- (101) surface of α-cristobalite SiO2 with 4.9 single Si-OH groups per nm², aniline adsorbed, A = 1.63 nm² per cell: optB88-vdW//r2SCAN+rVV10 (remark: not checked against measurements) molecular adsorption energy (negative if bound) -0.93 eV